{"compound": "Nb2AlC MAX phase", "space_group": "#194", "system": "Al-site Mg, substitution level 1/8", "method": "DFT-HSE06", "ΔE_sub [eV]": 1.10}
{"compound": "triclinic bismuth tantalum oxide Bi4Ta2O11", "space_group": "#2", "system": "Bi-site Cd (site 3 of 4), substitution level 1/8", "method": "DFT-PBEsol", "remark": "doubtful: the cell isn't fully relaxed", "ΔE_sub [eV]": 1.26}
{"compound": "trigonal magnesium niobium oxide Mg3Nb6O11", "space_group": "#164", "system": "O-site B (next to 1 Mg and 3 Nb), substitution level 1/22", "method": "r2SCAN+D3(BJ)-ATM", "remark": "doubtful: it includes the strain energy of another functional's geometry", "ΔE_sub [eV]": 7.34}
{"compound": "rhombohedral Ga4PSb3", "space_group": "#160", "system": "Ga-site Sn (site 1 of 4), substitution level 1/16", "method": "PET-OMAD-S (machine-learned potential)", "ΔE_sub [eV]": 0.57}
{"compound": "trigonal niobium carbide Nb2C", "space_group": "#164", "system": "Nb-site Na, substitution level 1/18", "method": "DFT-HSE06", "ΔE_sub [eV]": 4.49}
{"compound": "tetragonal LaMn2BSi2", "space_group": "#123", "system": "B-site N, substitution level 1/4", "method": "SevenNet-l3i5 (machine-learned potential)", "ΔE_sub [eV]": -0.52}
{"compound": "Mg3Sc4Cu", "space_group": "P4/mmm", "system": "Cd substituting for Mg (13-fold site), 1 in 12", "method": "SevenNet-l3i5 (machine-learned potential)", "remark": "doubtful: it relaxed to a cell whose proportions differ from the given one's by over 8%", "ΔE_sub [eV]": -0.53}
{"compound": "rhombohedral magnesium telluride MgTe", "space_group": "#166", "system": "Te-site Bi, substitution level 1/14", "method": "MS-B86bl", "remark": "doubtful: it includes the strain energy of another functional's geometry", "ΔE_sub [eV]": 2.62}
{"compound": "full-Heusler MnRu2Sb", "system": "Mn-site Fe, substitution level 1/8", "method": "MACE-MPA-0 (machine-learned potential)", "ΔE_sub [eV]": 0.46}
{"compound": "tetragonal zirconium gold arsenide Zr4AuAs", "space_group": "#124", "system": "Zr-site Ti, substitution level 1/16", "method": "DFT-HSE06", "ΔE_sub [eV]": 0.57}
{"compound": "orthorhombic zirconium cobalt germanide ZrCo6Ge6", "space_group": "#71", "system": "Ge-site As (site 3 of 3), substitution level 1/12", "method": "vdW-DF3-opt1", "remark": "doubtful: it includes the strain energy of another functional's geometry", "ΔE_sub [eV]": 0.23}
{"compound": "trigonal TaWSe2Te2", "space_group": "#156", "system": "Se-site S (site 2 of 4), substitution level 1/12", "method": "r2SCAN+rVV10", "ΔE_sub [eV]": -0.49}